We ran LDA on trigonal CaMn<sub>2</sub>SbBi (P3m1) (remark: doubtful) and found that its density of states within about 0.2 eV of the Fermi level is 0.506 states/eV per atom.